First-principles data

GaPOS3 (space group P1), Cl_O defect, dopant: Cl, 25% / LDA / calculated energy of the lowest unoccupied state relative to the highest occupied state 0.159 eV
InS2 (space group C2/m) / HSE06+D3(BJ) / volume per atom 22 Å^3/atom